DFT results

## dissociation step *Ru(PF$_{3}$)$_{3}$ → *Ru(PF$_{3}$)$_{2}$ + *PF$_{3}$ on the (0001) facet of Ru
harmonic transition-state theory on optB88-vdW//rev-vdW-DF2 results
remark: the same calculation in rev-vdW-DF2 missed its lab check on barriers; an earlier saddle may be higher
log10 of the forward rate constant in s⁻¹ (200 °C): 8.3
log10 of the forward rate constant in s⁻¹ (300 °C): 9.0
log10 of the forward rate constant in s⁻¹ (400 °C): 9.6
log10 of the backward rate constant in s⁻¹ (300 °C, per site at unit coverages): 8.0

## SF$_{6}$ on an unpassivated Si(100) wafer surface, p(2×2) with buckled dimers, coverage 0.85 × 10¹⁴ cm⁻², molecular state
HSE06-D3//r2SCAN+rVV10 results
remark: the same calculation in r2SCAN+rVV10 missed its lab check; at best metastable, as a reacted form is lower in r2SCAN+rVV10
adsorption energy (negative if bound): -0.27 eV